formula	space group	case	method	remark	result	experimental value
(10-10)-oriented trigonal Y3GeTe2 surface	P-3m1, trigonal	11.0 Å film	DFT-PBEsol	-	density of states N(E) averaged over approximately E_F ± 0.2 eV 0.394 states/eV per atom	-
orthorhombic Sr2Au3Ga intermetallic	Pmm2, orthorhombic	aluminum-for-gallium substitution, 1 in 4	r2SCAN+SOC	-	density of states N(E) averaged over approximately E_F ± 0.4 eV 0.499 states/eV per atom	-
Sc5Bi	Cmmm	-	SevenNet-0 (machine-learned potential)	-	enthalpy of formation -0.29 eV per atom	-
orthorhombic Ca2MgSe3 (calcium magnesium selenide)	Immm, orthorhombic	(100) surface plane, 4.0 Å film	r2SCAN+D3(BJ)-ATM	-	surface energy per unit area 0.77 J/m^2	-
Ta7Nb	I4/mmm	(100) surface, 7.0 Å film	DFT-HSE06	doubtful: it includes the strain energy of another functional's geometry	surface energy per unit area 2.58 J/m^2	-
TiW7	P-4m2	Hf substituting for W (site 2 of 3), 1 in 28	HSE12s	-	density of states N(E) averaged over approximately E_F ± 0.4 eV 0.569 states/eV per atom	-
Si4C	R-3m	(11-20) surface, 5.2 Å film	DFT-r2SCAN	-	surface energy per unit area 1.11 J/m^2	-
trigonal CoCuAl4 intermetallic	P3m1, trigonal	-	DFT-r2SCAN	-	lattice parameter a 2.773 Å; lattice parameter c 12.42 Å	-
ZrCoNi6	P4/mmm	-	DFT-PBEsol	-	density of states N(E) averaged over approximately E_F ± 0.4 eV 1.108 states/eV per atom; spin polarization around the Fermi energy -56.18 %; maximum spin magnetic moment on a single atom 1.864 μB; magnetocrystalline anisotropy energy E_MCA (positive favors an easy axis) -0.053 meV/atom; K_u -0.742 MJ/m³; orbital moment of the most magnetic element 0.129 μB	-
tetragonal Sr2MnPt3Si4 (strontium manganese platinum silicide)	P-4m2, tetragonal	gallium-for-silicon substitution (site 3 of 3), 25% Ga	optB86b-vdW	-	density of states N(E) averaged over approximately E_F ± 0.4 eV 0.552 states/eV per atom; spin polarization around the Fermi energy -8.91 %; M_tot per cell 2.65 μB; maximum spin magnetic moment on a single atom 2.933 μB	-
monoclinic LaY2Cu2Al7 intermetallic	C2/m, monoclinic	neutral antisite lanthanum on the yttrium sublattice, 36-atom cell, from the pure elements	DFT-r2SCAN	-	formation enthalpy 0.43 eV	-
cubic BaPdSi (barium palladium silicide)	P2_13, cubic	-	DFT-r2SCAN	-	density of states N(E) averaged over approximately E_F ± 0.4 eV 0.310 states/eV per atom	-
monoclinic In2Ga4Te3Se3	Cm, monoclinic	atomically thin sheet, 2 layers	rev-vdW-DF2	doubtful	electron affinity χ 4.51 eV	-
monoclinic Y4SnSbSeS	P2/m, monoclinic	-	DFT-HSE06	-	theoretical band-gap energy 0.00 eV	-
trigonal PdNiIn3 intermetallic	P-3m1, trigonal	(10-10) surface plane, 15.4 Å film	PET-OMat-S (machine-learned potential)	-	surface energy per unit area 0.99 J/m^2	-
orthorhombic CdHg2S3 (cadmium mercury sulfide)	Imm2, orthorhombic	(100) surface plane, 4.1 Å film	DFT-HSE06	-	theoretical minimum direct band gap 2.332 eV	-
Ga2Al4N5As	Cm	neutral Al-on-Ga antisite (next to 4 N), 24-atom cell, from the pure elements	PET-OMAD-S (machine-learned potential)	-	formation enthalpy -1.60 eV	-
orthorhombic Au3AgSn2 intermetallic	Cmcm, orthorhombic	-	DFT-HSE06	-	density of states N(E) averaged over approximately E_F ± 0.4 eV 0.324 states/eV per atom	-
monoclinic ordered PbSn2S1.5Se1.5	P2/m, monoclinic	indium-for-tin substitution (site 1 of 2), 1 in 8	PET-OMAD-S (machine-learned potential)	-	energy of substitution 0.09 eV	-
cotunnite HfO2	Pnma	(010) surface, 4.9 Å film	HISS+SOC	-	theoretical band-gap energy 7.04 eV	bulk HfO2 (phase not stated): band gap = 5.5 eV
orthorhombic FeNiPt intermetallic	Cmcm, orthorhombic	-	DFT-PBEsol	-	magnetization M 1.35 Bohr magnetons per atom	-
tetragonal SrMg2In9 intermetallic	P4/mmm, tetragonal	neutral indium vacancy (site 1 of 4), 24-atom cell, from the pure elements	DFT-r2SCAN	-	formation enthalpy 0.21 eV	-
calcium-intercalated graphite (CaC6)	-	-	PET-MAD-S 1.6 (machine-learned potential)	-	atomic volume 10.6 Å³ per atom	-
monoclinic MnCu2Zn6 intermetallic	C2/m, monoclinic	(010) surface plane, 5.7 Å film	HSE12	not the ground state	electron work function 4.15 eV	-
Pb6Te3SeBr4	P1	-	DFT-r2SCAN	-	density 6.402 g/cm3; ⟨d_NN⟩ 3.043 Å; lattice parameter a 7.836 Å; b-axis lattice constant 9.052 Å; lattice parameter c 9.143 Å; average nearest-neighbor distance around Te (CN = 5) 3.192 Å	-
monoclinic RbNaCuP (rubidium sodium copper phosphide)	P2_1/m, monoclinic	neutral phosphorus vacancy, 32-atom cell, from the pure elements	DFT-PBEsol	-	formation enthalpy 3.24 eV	-
Hf2PtS4Se2	P3m1	-	rVV10	-	B_0 41 GPa	-
triclinic Y5Ir2 intermetallic	P-1, triclinic	ruthenium-for-iridium substitution, 1 in 8	MACE-MPA-0 (machine-learned potential)	-	energy of substitution 1.07 eV	-
hexagonal LiBeAs (lithium beryllium arsenide)	P6_3mc, hexagonal	(11-20) surface plane, 9.6 Å film	DFT-r2SCAN	-	electron affinity χ 3.10 eV	-
orthorhombic ordered In0.2Ga0.2Al0.6Sb	Imm2, orthorhombic	-	PET-OMat-S (machine-learned potential)	-	minimum optical phonon frequency ω_min at the Γ point (imaginary modes negative) 39.37 cm⁻¹	-
SrSc2S3O	Cmc21	-	rMS-RPBEl	doubtful: it includes the strain energy of another functional's geometry	SrSc2O4–SrSc2S4 mixing energy (Cmcm endmembers as reference) 72.06 meV/atom	-
palmierite-type Sr3V2O8	-	-	DFT-HSE06	-	enthalpy of formation -2.99 eV per atom	-